1. SnHg2Cs2I4 (I4/mmm, tetragonal): r2SCAN+rVV10 real part of the dielectric constant at a wavelength of 633 nm 5.6, optical dielectric constant (imaginary part, 633 nm) 3.5
2. Ba3Ge2Si (Pnma): HSE06 calculated VBM–CBM gap 0.0 eV
3. Zn8CuZr3 (R3m, rhombohedral): r2SCAN plasma energy 2.19 eV, root-mean-square Fermi velocity 2.88 ×10⁵ m/s, product of resistivity and mean free path 31.1 ×10⁻¹⁶ Ω m², lowest free-carrier plasma energy 1.71 eV, ħω_p (max) 2.40 eV, electrical resistivity times electron mean free path (ρ·λ) for transport along the best axis 26.3 ×10⁻¹⁶ Ω m²
4. Ca2NiIr2 (Immm): r2SCAN shear modulus G 46.4 GPa, Young's modulus of elasticity 122 GPa, Poisson's ratio (μ) 0.32, ρ 8.83 g/cc, bulk modulus of elasticity 102 GPa, universal anisotropy factor A_U 1.3
5. Ti2Zr2N3 (C2/m, monoclinic): r2SCAN mean Bader effective charge Q_B of Zr 1.68 e, mean Bader effective charge Q_B of Ti 1.23 e, mean Bader effective charge Q_B of N -1.94 e
6. C12H10Cl2N4Zn (C2/c, monoclinic): r2SCAN + SOC r²SCAN bandgap including SOC 3.65 eV
7. ZnRhNb (P63/mmc, hexagonal): r2SCAN 450 nm reflectance 60 %, 550 nm reflectance 63 %, 633 nm reflectance 59 %, 650 nm reflectance 58 %
8. CoAgO2 (P63/mmc, hexagonal): r2SCAN + SOC spin-splitting energy ΔE (VB) 0.00 meV, valence-band spin-splitting coefficient α 0.00 eV Å, spin-splitting energy ΔE (CB) 0.00 meV, SOC-induced spin-splitting parameter α (conduction band) 0.00 eV Å
9. CoTiB (P-62m, hexagonal): r2SCAN unscreened Drude ħω_p 3.66 eV, lowest unscreened intraband plasma energy over electric-field directions 1.11 eV, lowest plasmon frequency 13.88 eV, α_s (opaque sample) 42 %, visible light transmittance of a 10 nm film 16 %, spectral extent of optical hyperbolicity 0.35 eV
10. cubic perovskite RuBaO3 (Pm-3m, cubic): r2SCAN mean Bader effective charge Q_B of Ba 1.59 e, mean Bader effective charge Q_B of Ru 1.82 e, mean Bader effective charge Q_B of O -1.14 e
11. Cs6I3Br2F (C2/m, monoclinic): r2SCAN+rVV10 2p-projected electron count per F site in the occupied bands 5.9, F 2p-band center vs. VBM (occupied states) -1.72 eV
12. Cd3NaRb4F12 (Im-3m, cubic): r2SCAN unscreened Drude ħω_p 1.10 eV, lowest plasmon frequency 0.84 eV, width of the transparency window above the plasmon 6.73 eV, α_s (opaque sample) 91 %, visible light transmittance of a 10 nm film 93 %, mean ε2 over 800–2500 nm (interband only, no Drude term) 0.59
13. Pd4MgCa2As3 (P-4m2, tetragonal): r2SCAN 4d-projected electron count per Pd site in the occupied bands 9.4, centre of gravity of the occupied Pd 4d states with respect to the Fermi energy -3.38 eV, 4s-projected electron count per As site in the occupied bands 1.7, centre of gravity of the occupied As 4s states with respect to the Fermi energy -11.56 eV, 4p-projected electron count per As site in the occupied bands 4.1, centre of gravity of the occupied As 4p states with respect to the Fermi energy -3.66 eV
14. orthorhombic FeDyO3: r2SCAN+U K/G 2.15, longitudinal sound velocity v_L 6.38 km/s, v_t 3.42 km/s, v_m 3.82 km/s, Debye temperature (Θ_D) 507 K, amorphous limit of the lattice thermal conductivity 1.5 W/m·K
15. Zn2YLaAs2O2 (P4mm, tetragonal): HSE06 calculated minimum direct band gap 1.58 eV, bandgap calculated with spin–orbit coupling (SOC) 1.49 eV
16. InSb3Te6 (P21/m, monoclinic): r2SCAN+rVV10 effective electron mass in the b direction 0.083 mₑ, m_e* (4° from [001]) 0.23 mₑ, effective mass of electrons at an angle of 4° to the normal of the (100) plane 1.6 mₑ